Calculated properties

- NbW3 (R-3m), (10-17) surface: DFT (r2SCAN) work function 4.06 eV
- tetragonal Rb3Cu5Se5 (P4/nmm, No. 129), (001) facet: r²SCAN+rVV10 work function 1.83 eV